Relaxed structures from a DFT study of Tc on Al's site in Al2O3 (R-3c)

They can include metastable forms and reference structures, such as a clean host or a free molecule. Learned potentials proposed many of the starting structures, and made any amorphous part.

A periodic cell (Al75O114Tc, charge +1, net moment 3 μB), relaxed in HSE06:
190
Lattice="4.7529 10.9763 -4.3267 7.1293 -9.6043 -4.3267 -11.8822 -1.372 -4.3267" pbc="T T T"
O -0.729 -1.485 -11.899
O 1.648 0.113 -11.902
O -0.921 1.372 -11.9
Al -0.002 -0.002 -11.061
Al 0.001 -2.745 -10.575
Al -2.379 1.372 -10.576
Al 2.376 1.372 -10.583
O -1.645 -5.37 -9.732
O -3.829 -4.117 -9.736
O 0.922 -4.115 -9.732
O -1.648 -2.854 -9.736
O 3.105 -2.856 -9.736
O -4.028 -1.261 -9.737
O 0.726 -1.259 -9.739
O 5.48 -1.261 -9.736
O -1.457 0 -9.736
O 3.297 0.001 -9.737
O -4.028 1.259 -9.734
O 0.728 1.26 -9.737
O 5.479 1.259 -9.739
O -1.651 2.855 -9.736
O 3.103 2.855 -9.737
O -3.831 4.113 -9.732
O 0.922 4.116 -9.739
O -1.649 5.375 -9.732
Al -4.756 -5.484 -8.889
Al 0.003 -5.483 -8.887
Al -2.379 -1.374 -8.898
Al 2.376 -1.376 -8.911
Al 7.131 -1.372 -8.898
Al -4.75 2.745 -8.891
Al -0.004 2.746 -8.911
Al 4.755 2.746 -8.911
Al -2.374 6.854 -8.887
Al -4.754 -8.229 -8.4
Al -2.378 -4.116 -8.412
Al 2.374 -4.118 -8.413
Al -4.743 0.008 -8.411
Al -0.013 -0.003 -8.424
Al 4.761 -0.009 -8.424
Al 9.505 0 -8.412
Al -2.378 4.118 -8.413
Al 2.379 4.128 -8.424
Al -4.756 8.23 -8.4
O -0.923 -9.606 -7.575
O -3.103 -8.344 -7.575
O -5.483 -6.748 -7.568
O -0.729 -6.749 -7.573
O -3.299 -5.487 -7.572
O 1.454 -5.487 -7.57
O -5.484 -4.229 -7.571
O -0.73 -4.229 -7.571
O 4.021 -4.225 -7.57
O -3.103 -2.634 -7.573
O 1.642 -2.633 -7.573
O 6.401 -2.631 -7.574
O -5.659 -1.379 -7.572
O -0.923 -1.371 -7.572
O 3.829 -1.375 -7.574
O 8.584 -1.37 -7.573
O -3.104 -0.112 -7.574
O 1.645 -0.118 -7.583
O 6.401 -0.113 -7.572
O -5.474 1.489 -7.567
O -0.729 1.487 -7.574
O 4.031 1.484 -7.583
O 8.779 1.483 -7.571
O -3.294 2.746 -7.57
O 1.451 2.75 -7.583
O 6.211 2.739 -7.573
O -5.478 4.004 -7.569
O -0.726 4.01 -7.573
O 4.028 4.004 -7.575
O 8.777 4.003 -7.57
O -7.855 5.599 -7.571
O -3.103 5.6 -7.57
O 1.649 5.6 -7.572
O -5.674 6.858 -7.568
O -0.922 6.862 -7.571
O -3.105 8.121 -7.573
Al 2.376 1.372 -6.842
Al -7.13 -6.862 -6.728
Al -2.378 -6.858 -6.735
Al 2.374 -6.859 -6.728
Al -4.745 -2.754 -6.728
Al -0.011 -2.748 -6.733
Al 4.756 -2.747 -6.733
Al 9.51 -2.732 -6.728
Al -7.102 1.41 -6.699
Al -2.381 1.37 -6.733
Al 7.137 1.365 -6.733
Al -4.752 5.489 -6.728
Al 0.002 5.499 -6.733
Al 4.753 5.493 -6.733
Al -2.375 9.604 -6.735
Al -2.387 -1.378 -6.258
Al 2.367 -1.408 -6.275
Al 7.139 -1.378 -6.258
Al -0.027 2.769 -6.275
Al 4.787 2.754 -6.275
Al 2.375 6.872 -6.258
Al 2.375 -9.602 -6.249
Al -4.755 -5.49 -6.248
Al 0 -5.487 -6.249
Al 4.739 -5.481 -6.247
Al -7.108 -1.381 -6.223
Al -9.51 2.767 -6.223
Al -4.741 2.752 -6.247
Al 7.129 6.845 -6.247
Al -2.376 6.859 -6.249
O 3.102 -8.12 -5.406
O 0.92 -6.859 -5.409
O 5.665 -6.859 -5.406
O -1.649 -5.599 -5.41
O 3.1 -5.599 -5.406
O 7.85 -5.597 -5.398
O -8.776 -4.012 -5.406
O -4.025 -4.006 -5.409
O 0.727 -4.002 -5.407
O 5.477 -4.006 -5.406
O -6.206 -2.751 -5.405
O -1.456 -2.742 -5.411
O 3.297 -2.746 -5.407
O -8.776 -1.483 -5.418
O -4.029 -1.486 -5.409
O 0.729 -1.48 -5.407
O 5.494 -1.499 -5.414
O -6.396 0.116 -5.398
O -1.67 0.107 -5.414
O 3.152 0.087 -5.448
O 0.874 1.342 -5.448
O -8.587 1.374 -5.418
O -3.833 1.375 -5.406
O 5.669 1.372 -5.407
O -6.397 2.639 -5.406
O -1.651 2.633 -5.407
O 3.101 2.687 -5.448
O -4.024 4.231 -5.406
O 0.729 4.224 -5.407
O 5.481 4.228 -5.407
O -1.454 5.487 -5.407
O 3.303 5.508 -5.414
O 0.729 6.747 -5.411
O 5.483 6.747 -5.406
O 3.103 8.347 -5.409
O 0.919 9.605 -5.41
Al 4.746 -8.232 -4.561
Al -2.378 -4.114 -4.571
Al 2.374 -4.12 -4.564
Al -9.507 0 -4.568
Al -4.749 0 -4.562
Al -0.068 -0.043 -4.566
Al 4.823 -0.037 -4.566
Al -2.38 4.119 -4.564
Al 2.372 4.196 -4.566
Al 4.75 8.228 -4.562
Al 2.378 -6.861 -4.087
Al 0.001 -2.757 -4.084
Al 4.751 -2.757 -4.085
Al -4.753 -2.744 -4.085
Al -7.127 1.371 -4.073
Al -2.388 1.38 -4.085
Tc 2.376 1.372 -4.124
Al -0.013 5.493 -4.084
Al 4.764 5.494 -4.085
O 4.029 -1.252 -3.251
O -0.723 1.253 -3.251
O 3.822 4.115 -3.251
O 1.648 -5.381 -3.243
O -0.923 -4.117 -3.248
O 3.829 -4.119 -3.242
O -3.107 -2.856 -3.247
O 1.649 -2.865 -3.241
O -5.48 -1.26 -3.246
O -0.742 -1.271 -3.245
O 1.423 -0.073 -3.218
O -3.298 0.003 -3.244
O -5.48 1.262 -3.241
O 4.103 1.269 -3.218
O -3.106 2.859 -3.242
O 1.601 2.92 -3.218
O -0.93 4.12 -3.241
O 1.646 5.393 -3.245
Al -2.39 -1.374 -2.402
Al 2.394 -1.415 -2.372
Al -0.047 2.75 -2.372
Al -0.019 -0.014 -1.896
O 0.921 -1.379 -1.072
O -1.657 -0.11 -1.078
O 0.726 1.481 -1.091

A periodic cell (Al75O114Tc, net moment 2 μB), relaxed in HSE06:
190
Lattice="4.7529 10.9763 -4.3267 7.1293 -9.6043 -4.3267 -11.8822 -1.372 -4.3267" pbc="T T T"
O -0.733 -1.487 -11.892
O 1.646 0.113 -11.9
O -0.922 1.373 -11.9
Al -0.002 -0.001 -11.06
Al 0.002 -2.745 -10.573
Al -2.377 1.373 -10.576
Al 2.376 1.372 -10.586
O -1.647 -5.372 -9.732
O -3.831 -4.112 -9.732
O 0.921 -4.117 -9.731
O -1.647 -2.855 -9.734
O 3.103 -2.856 -9.736
O -4.021 -1.26 -9.739
O 0.727 -1.26 -9.738
O 5.48 -1.26 -9.736
O -1.456 -0.001 -9.738
O 3.298 0 -9.742
O -4.022 1.261 -9.734
O 0.727 1.261 -9.743
O 5.48 1.261 -9.739
O -1.65 2.859 -9.74
O 3.103 2.857 -9.744
O -3.83 4.115 -9.733
O 0.92 4.119 -9.743
O -1.65 5.378 -9.732
Al -4.757 -5.481 -8.887
Al 0.002 -5.488 -8.891
Al -2.376 -1.373 -8.893
Al 2.376 -1.371 -8.905
Al 7.129 -1.372 -8.893
Al -4.748 2.744 -8.89
Al -0.002 2.746 -8.91
Al 4.753 2.746 -8.906
Al -2.377 6.86 -8.89
Al -4.752 -8.227 -8.405
Al -2.375 -4.116 -8.412
Al 2.374 -4.116 -8.413
Al -4.747 0.001 -8.409
Al -0.006 0.002 -8.419
Al 4.755 -0.003 -8.419
Al 9.505 0 -8.412
Al -2.377 4.12 -8.414
Al 2.38 4.124 -8.423
Al -4.761 8.229 -8.406
O -0.923 -9.606 -7.575
O -3.103 -8.344 -7.575
O -5.485 -6.748 -7.566
O -0.727 -6.749 -7.575
O -3.297 -5.485 -7.57
O 1.456 -5.487 -7.571
O -5.482 -4.231 -7.569
O -0.727 -4.229 -7.572
O 4.019 -4.224 -7.57
O -3.096 -2.635 -7.57
O 1.644 -2.633 -7.574
O 6.4 -2.63 -7.572
O -5.636 -1.392 -7.574
O -0.92 -1.37 -7.572
O 3.831 -1.379 -7.582
O 8.582 -1.367 -7.57
O -3.101 -0.113 -7.573
O 1.651 -0.113 -7.589
O 6.4 -0.112 -7.572
O -5.462 1.492 -7.567
O -0.742 1.491 -7.593
O 4.029 1.487 -7.591
O 8.779 1.485 -7.571
O -3.292 2.749 -7.571
O 6.214 2.741 -7.574
O 1.447 2.752 -7.599
O -5.478 4.006 -7.569
O -0.729 4.013 -7.575
O 4.037 4.014 -7.593
O 8.777 4.004 -7.571
O -7.854 5.598 -7.568
O -3.105 5.6 -7.57
O 1.649 5.599 -7.573
O -5.674 6.856 -7.561
O -0.924 6.861 -7.571
O -3.107 8.12 -7.572
Al 2.372 1.387 -6.796
Al -7.131 -6.86 -6.729
Al -2.377 -6.858 -6.736
Al 2.376 -6.859 -6.729
Al -4.742 -2.752 -6.728
Al -0.006 -2.746 -6.728
Al 4.753 -2.742 -6.73
Al 9.507 -2.732 -6.729
Al -7.106 1.39 -6.719
Al -2.378 1.37 -6.732
Al 7.134 1.367 -6.729
Al -4.752 5.488 -6.727
Al 0.001 5.495 -6.73
Al 4.752 5.491 -6.733
Al -2.376 9.604 -6.734
Al 0 -5.488 -6.25
Al 2.37 -1.392 -6.269
Al 7.132 -1.373 -6.25
Al -0.024 2.761 -6.275
Al 4.78 2.754 -6.269
Al 2.375 6.865 -6.252
Al 2.374 -9.601 -6.248
Al -4.756 -5.489 -6.249
Al 4.743 -5.48 -6.248
Al -7.112 -1.368 -6.233
Al -2.379 -1.374 -6.25
Al -4.744 2.748 -6.248
Al -9.515 2.761 -6.234
Al -2.378 6.86 -6.249
Al 7.127 6.851 -6.248
O 3.15 0.082 -5.463
O 0.84 1.339 -5.495
O 3.12 2.71 -5.492
O 3.104 -8.12 -5.405
O 0.923 -6.86 -5.412
O 5.665 -6.857 -5.405
O -1.65 -5.598 -5.413
O 3.101 -5.599 -5.407
O 7.846 -5.589 -5.386
O -8.778 -4.012 -5.405
O -4.026 -4.007 -5.408
O 0.726 -4.007 -5.407
O 5.477 -4.002 -5.405
O -6.206 -2.747 -5.404
O -1.457 -2.747 -5.412
O 3.295 -2.747 -5.41
O -8.779 -1.488 -5.41
O -4.022 -1.487 -5.402
O 0.727 -1.489 -5.409
O 5.487 -1.489 -5.408
O -6.384 0.115 -5.381
O -1.663 0.108 -5.408
O -8.584 1.373 -5.414
O -3.83 1.375 -5.405
O 5.679 1.373 -5.41
O -6.397 2.637 -5.408
O -1.655 2.638 -5.411
O -4.025 4.231 -5.406
O 0.724 4.227 -5.41
O 5.49 4.232 -5.411
O -1.457 5.49 -5.406
O 3.302 5.502 -5.412
O 0.725 6.749 -5.411
O 5.481 6.745 -5.405
O 3.097 8.342 -5.401
O 0.917 9.605 -5.407
Al 4.75 -8.233 -4.563
Al -2.378 -4.115 -4.568
Al 2.373 -4.117 -4.563
Al -9.507 -0.001 -4.577
Al -4.744 0 -4.559
Al -0.025 -0.022 -4.558
Al -2.379 4.119 -4.564
Al 2.375 4.154 -4.572
Al 4.746 8.223 -4.557
Al 4.79 -0.011 -4.548
Al 2.378 -6.861 -4.087
Al -4.756 -2.744 -4.085
Al -0.002 -2.748 -4.081
Al 4.75 -2.747 -4.085
Al -7.125 1.368 -4.083
Al -2.378 1.375 -4.087
Tc 2.355 1.378 -4.12
Al -0.004 5.491 -4.083
Al 4.759 5.487 -4.087
O 3.829 4.115 -3.252
O 1.65 -5.383 -3.244
O -0.924 -4.118 -3.247
O 3.831 -4.118 -3.244
O -3.112 -2.862 -3.243
O 1.647 -2.875 -3.238
O -5.479 -1.262 -3.24
O -0.769 -1.283 -3.247
O 4.029 -1.263 -3.246
O 1.374 -0.128 -3.192
O -3.301 0.004 -3.241
O 4.164 1.248 -3.194
O -5.479 1.264 -3.237
O -0.728 1.259 -3.248
O -3.106 2.858 -3.243
O 1.591 2.96 -3.197
O -0.935 4.125 -3.239
O 1.649 5.408 -3.249
Al -2.393 -1.377 -2.401
Al 2.386 -1.4 -2.384
Al -0.037 2.75 -2.379
Al -0.009 -0.027 -1.907
O -1.655 -0.113 -1.077
O 0.722 1.482 -1.086
O 0.912 -1.391 -1.049

A periodic cell (Al75O114Tc, charge -1, net moment 1 μB), relaxed in HSE06:
190
Lattice="4.7529 10.9763 -4.3267 7.1293 -9.6043 -4.3267 -11.8822 -1.372 -4.3267" pbc="T T T"
O -0.728 -1.48 -11.897
O 1.646 0.114 -11.903
O -0.919 1.372 -11.897
Al 0.001 0.002 -11.054
Al 0.005 -2.744 -10.577
Al -2.379 1.367 -10.579
Al 2.379 1.368 -10.583
O 3.293 -0.026 -9.772
O 5.479 1.253 -9.77
O 3.098 2.86 -9.77
O -1.65 -5.38 -9.738
O -3.83 -4.119 -9.734
O 0.923 -4.109 -9.728
O -1.637 -2.864 -9.732
O 3.106 -2.855 -9.734
O -3.968 -1.292 -9.737
O 0.727 -1.261 -9.734
O 5.487 -1.266 -9.74
O -1.446 0.001 -9.733
O -4.015 1.259 -9.736
O 0.732 1.26 -9.736
O -1.646 2.853 -9.736
O -3.81 4.13 -9.728
O 0.913 4.113 -9.74
O -1.641 5.38 -9.731
Al -4.754 -5.488 -8.892
Al 0.002 -5.487 -8.899
Al -2.359 -1.379 -8.894
Al 2.375 -1.369 -8.893
Al 7.135 -1.372 -8.889
Al -4.734 2.744 -8.89
Al -0.003 2.739 -8.889
Al 4.752 2.745 -8.921
Al -2.377 6.859 -8.892
Al -4.756 -8.231 -8.41
Al -2.375 -4.12 -8.414
Al 2.379 -4.115 -8.41
Al -4.748 -0.032 -8.405
Al 0.005 0.001 -8.409
Al 4.758 -0.024 -8.437
Al 9.502 0.004 -8.408
Al -2.372 4.12 -8.413
Al 2.353 4.124 -8.437
Al -4.751 8.235 -8.414
O 3.961 1.413 -7.69
O 6.301 2.724 -7.691
O 3.996 4.096 -7.691
O -0.923 -9.605 -7.587
O -3.108 -8.344 -7.58
O -5.482 -6.75 -7.567
O -0.728 -6.747 -7.587
O -3.301 -5.491 -7.578
O 1.457 -5.486 -7.58
O -5.479 -4.235 -7.568
O -0.725 -4.227 -7.576
O 4.025 -4.227 -7.567
O -3.096 -2.643 -7.562
O 1.647 -2.635 -7.57
O 6.402 -2.636 -7.569
O -0.918 -1.374 -7.571
O 3.832 -1.387 -7.58
O 8.589 -1.378 -7.577
O -3.099 -0.118 -7.567
O 1.645 -0.117 -7.57
O 6.404 -0.121 -7.577
O -5.474 1.484 -7.575
O -0.735 1.482 -7.577
O 8.784 1.483 -7.57
O -3.291 2.746 -7.57
O 1.446 2.746 -7.577
O -0.731 4.005 -7.569
O 8.79 4.012 -7.58
O -7.854 5.607 -7.567
O -3.1 5.604 -7.568
O 1.636 5.606 -7.58
O -5.67 6.873 -7.562
O -0.92 6.859 -7.567
O -3.101 8.119 -7.577
O -5.663 -1.398 -7.528
O -5.464 4.027 -7.529
Al -7.13 1.372 -6.754
Al -7.13 -6.859 -6.726
Al -2.374 -6.862 -6.744
Al 2.373 -6.862 -6.744
Al -4.747 -2.756 -6.719
Al 0.001 -2.746 -6.727
Al 4.754 -2.745 -6.726
Al 9.508 -2.745 -6.73
Al -2.378 1.37 -6.729
Al 2.394 1.386 -6.72
Al 7.107 1.381 -6.719
Al -4.746 5.499 -6.719
Al -0.002 5.487 -6.726
Al 4.755 5.465 -6.72
Al -2.376 9.608 -6.744
Al 2.378 -9.6 -6.256
Al -4.753 -5.491 -6.251
Al -0.005 -5.488 -6.256
Al 4.75 -5.487 -6.251
Al -7.12 -1.375 -6.251
Al -2.379 -1.377 -6.25
Al 2.373 -1.368 -6.252
Al -9.513 2.737 -6.252
Tc 4.753 2.744 -6.276
Al -4.755 2.754 -6.252
Al -2.375 6.862 -6.251
Al 2.381 6.861 -6.252
Al 7.133 -1.365 -6.242
Al 0.004 2.737 -6.242
Al 7.121 6.86 -6.242
O 3.128 -8.112 -5.445
O 0.928 -6.858 -5.444
O 5.672 -6.859 -5.407
O -1.669 -5.584 -5.445
O 3.105 -5.592 -5.413
O 7.851 -5.596 -5.398
O -8.778 -4.001 -5.408
O -4.026 -4.007 -5.407
O 0.725 -4.008 -5.41
O 5.48 -4.014 -5.405
O -6.209 -2.752 -5.398
O -1.456 -2.744 -5.407
O 3.294 -2.746 -5.409
O -8.775 -1.483 -5.411
O -4.02 -1.49 -5.401
O 0.723 -1.493 -5.406
O 5.481 -1.51 -5.402
O -6.401 0.112 -5.413
O -1.662 0.105 -5.406
O 3.098 0.103 -5.41
O 0.865 1.338 -5.411
O -8.585 1.37 -5.413
O -3.834 1.374 -5.411
O -6.403 2.633 -5.413
O -1.652 2.631 -5.408
O -4.019 4.231 -5.398
O 0.704 4.24 -5.402
O -1.463 5.493 -5.405
O 3.293 5.498 -5.41
O 0.728 6.752 -5.409
O 5.479 6.814 -5.411
O 3.098 8.352 -5.406
O 0.919 9.608 -5.41
O 5.785 1.213 -5.338
O 2.911 2.615 -5.339
O 5.562 4.404 -5.339
Al 4.75 -8.235 -4.567
Al -2.374 -4.117 -4.567
Al 2.373 -4.111 -4.562
Al -9.508 0.001 -4.573
Al -4.753 -0.002 -4.573
Al -0.015 -0.012 -4.567
Al 4.743 -0.017 -4.563
Al -2.376 4.116 -4.565
Al 2.367 4.132 -4.563
Al 4.749 8.251 -4.567
Al 2.395 -6.844 -4.11
Al 4.754 -2.75 -4.086
Al -4.753 -2.747 -4.083
Al -0.002 -2.749 -4.082
Al -7.13 1.372 -4.103
Al -2.38 1.372 -4.087
Al 2.346 1.383 -4.079
Al -0.006 5.49 -4.086
Al 4.777 5.509 -4.079
O 1.655 -5.37 -3.25
O 1.651 -2.849 -3.25
O -5.479 -1.263 -3.253
O -5.48 1.259 -3.261
O -3.105 2.859 -3.251
O -0.924 -4.11 -3.243
O 3.833 -4.114 -3.243
O -3.106 -2.854 -3.244
O -0.732 -1.263 -3.244
O 4.024 -1.268 -3.243
O -3.299 -0.003 -3.25
O 1.447 -0.002 -3.24
O -0.741 1.258 -3.235
O 4.022 1.254 -3.248
O 1.62 2.859 -3.202
O -0.928 4.118 -3.241
O 3.828 4.122 -3.249
O 1.643 5.381 -3.243
Al -2.379 -1.372 -2.4
Al 2.376 -1.37 -2.403
Al -0.014 2.745 -2.393
Al -0.003 0.004 -1.923
O 0.922 -1.358 -1.079
O -1.649 -0.112 -1.081
O 0.72 1.482 -1.074

A periodic cell (Al75O114Tc, charge +1, net moment 3 μB), relaxed in DD-r2SCAN (32.2% exact exchange):
190
Lattice="4.7188 10.8976 -4.2966 7.0782 -9.5354 -4.2966 -11.797 -1.3622 -4.2966" pbc="T T T"
O -0.724 -1.474 -11.815
O 1.635 0.112 -11.819
O -0.914 1.362 -11.817
Al -0.003 -0.002 -10.983
Al 0.001 -2.726 -10.502
Al -2.362 1.362 -10.502
Al 2.358 1.362 -10.509
O -1.633 -5.333 -9.664
O -3.803 -4.088 -9.667
O 0.914 -4.086 -9.664
O -1.637 -2.834 -9.668
O 3.082 -2.836 -9.668
O -3.999 -1.253 -9.669
O 0.721 -1.252 -9.67
O 5.441 -1.253 -9.668
O -1.448 -0.001 -9.668
O 3.272 0.001 -9.669
O -3.999 1.25 -9.665
O 0.723 1.251 -9.669
O 5.44 1.251 -9.67
O -1.639 2.833 -9.668
O 3.081 2.833 -9.669
O -3.805 4.082 -9.664
O 0.914 4.086 -9.67
O -1.638 5.336 -9.664
Al -4.723 -5.444 -8.826
Al 0.002 -5.444 -8.824
Al -2.362 -1.365 -8.835
Al 2.359 -1.366 -8.847
Al 7.079 -1.363 -8.835
Al -4.716 2.724 -8.827
Al -0.005 2.725 -8.847
Al 4.721 2.726 -8.847
Al -2.358 6.805 -8.824
Al -2.361 -4.087 -8.354
Al 2.357 -4.089 -8.355
Al -4.709 0.008 -8.353
Al -0.013 -0.003 -8.365
Al 4.726 -0.009 -8.365
Al 9.437 -0.001 -8.354
Al -2.361 4.088 -8.355
Al 2.362 4.098 -8.365
Al -4.72 -8.17 -8.341
Al -4.723 8.17 -8.341
O -0.916 -9.537 -7.522
O -3.081 -8.284 -7.522
O -5.445 -6.701 -7.514
O -0.724 -6.702 -7.52
O -3.275 -5.448 -7.519
O 1.444 -5.448 -7.517
O -5.445 -4.199 -7.517
O -0.725 -4.199 -7.518
O 3.991 -4.194 -7.517
O -3.082 -2.616 -7.52
O 1.63 -2.615 -7.52
O 6.354 -2.613 -7.521
O -5.616 -1.37 -7.519
O -0.916 -1.362 -7.519
O 3.802 -1.365 -7.521
O 8.523 -1.361 -7.52
O -3.082 -0.111 -7.521
O 1.632 -0.117 -7.529
O 6.354 -0.112 -7.519
O -5.434 1.477 -7.514
O -0.725 1.475 -7.521
O 4.002 1.472 -7.53
O 8.716 1.471 -7.517
O -3.27 2.726 -7.517
O 1.441 2.729 -7.53
O 6.167 2.72 -7.52
O -5.44 3.976 -7.515
O -0.722 3.981 -7.52
O 3.998 3.975 -7.521
O 8.713 3.975 -7.516
O -7.799 5.557 -7.517
O -3.082 5.559 -7.517
O 1.637 5.559 -7.519
O -5.633 6.808 -7.514
O -0.915 6.812 -7.518
O -3.084 8.063 -7.52
Al 2.358 1.362 -6.794
Al -7.079 -6.813 -6.68
Al -2.361 -6.809 -6.686
Al 2.356 -6.81 -6.68
Al -4.711 -2.735 -6.68
Al -0.011 -2.729 -6.685
Al 4.721 -2.727 -6.685
Al 9.441 -2.712 -6.68
Al -7.05 1.399 -6.651
Al -2.365 1.36 -6.685
Al 7.085 1.355 -6.684
Al -4.718 5.449 -6.68
Al 0.001 5.459 -6.685
Al 4.718 5.453 -6.685
Al -2.358 9.534 -6.686
Al 2.358 -9.534 -6.205
Al -4.721 -5.451 -6.205
Al 0 -5.448 -6.206
Al 4.705 -5.442 -6.203
Al -7.057 -1.371 -6.18
Al -2.371 -1.369 -6.215
Al 2.35 -1.397 -6.231
Al 7.088 -1.368 -6.215
Al -9.442 2.747 -6.18
Al -4.707 2.731 -6.203
Al -0.027 2.748 -6.231
Al 4.752 2.735 -6.231
Al -2.36 6.809 -6.206
Al 2.358 6.822 -6.215
Al 7.077 6.796 -6.203
O 3.079 -8.062 -5.368
O 0.913 -6.81 -5.371
O 5.624 -6.81 -5.367
O -1.637 -5.559 -5.372
O 3.077 -5.559 -5.367
O 7.793 -5.556 -5.359
O -8.713 -3.984 -5.367
O -3.996 -3.978 -5.371
O 0.721 -3.975 -5.369
O 5.438 -3.979 -5.368
O -6.163 -2.732 -5.367
O -1.446 -2.723 -5.373
O 3.272 -2.726 -5.368
O -8.714 -1.472 -5.381
O -4 -1.475 -5.371
O 0.724 -1.469 -5.369
O 5.455 -1.489 -5.375
O -6.35 0.114 -5.359
O -1.659 0.105 -5.376
O 3.13 0.085 -5.409
O 0.866 1.331 -5.409
O -8.526 1.363 -5.381
O -3.806 1.365 -5.368
O 5.627 1.362 -5.369
O -6.352 2.62 -5.367
O -1.639 2.615 -5.368
O 3.078 2.669 -5.409
O -3.995 4.199 -5.368
O 0.724 4.193 -5.368
O 5.442 4.197 -5.368
O -1.445 5.448 -5.369
O 3.279 5.469 -5.375
O 0.723 6.699 -5.373
O 5.444 6.698 -5.367
O 3.081 8.286 -5.371
O 0.911 9.535 -5.371
Al 4.711 -8.173 -4.528
Al -2.361 -4.085 -4.538
Al 2.356 -4.091 -4.531
Al -9.438 0 -4.534
Al -4.714 0 -4.529
Al -0.07 -0.045 -4.534
Al 4.79 -0.038 -4.534
Al -2.363 4.089 -4.531
Al 2.354 4.167 -4.534
Al 4.715 8.168 -4.529
Al 2.36 -6.812 -4.058
Al -4.72 -2.724 -4.057
Al 0.001 -2.738 -4.056
Al 4.716 -2.738 -4.057
Al -2.371 1.37 -4.057
Tc 2.358 1.362 -4.09
Al -0.013 5.453 -4.056
Al 4.73 5.453 -4.057
Al -7.076 1.36 -4.045
O 1.635 -5.344 -3.22
O -0.916 -4.088 -3.225
O 3.802 -4.09 -3.218
O -3.085 -2.836 -3.224
O 1.636 -2.845 -3.217
O -5.441 -1.252 -3.222
O -0.739 -1.263 -3.223
O 3.998 -1.243 -3.229
O 1.41 -0.078 -3.193
O -3.274 0.003 -3.221
O -0.717 1.244 -3.229
O -5.441 1.253 -3.217
O 4.079 1.26 -3.193
O -3.085 2.837 -3.219
O 1.586 2.903 -3.193
O -0.924 4.091 -3.217
O 3.794 4.084 -3.228
O 1.634 5.357 -3.222
Al -2.374 -1.365 -2.383
Al 2.376 -1.407 -2.354
Al -0.048 2.731 -2.354
Al -0.019 -0.015 -1.883
O 0.913 -1.371 -1.062
O -1.645 -0.109 -1.071
O 0.721 1.47 -1.084
